DFT results

crystal & symmetry & case & theory & remark & a_iso(⁶⁷Zn) [MHz] & b(⁶⁷Zn) (hyperfine convention A∥ = a + 2b) [MHz] \\
\hline
indium gallium zinc oxide (InGaZnO4) & No. 10 & point defect P_O, Ga and Zn ordered in rows, charge 0, spin 1/2, on the O site with 2 Ga and 2 Zn at a mean 2.03 Å, about Cs symmetry, nucleus: Zn with 4 O at 1.92 to 2.04 Å and 1 P at 2.42 Å, 2.42 Å from the atom with the most spin & PBEsol on HSE06 geometries & this charge is never the stable one; the isotropic part lacks core polarization & 31.9 & 7.93 \\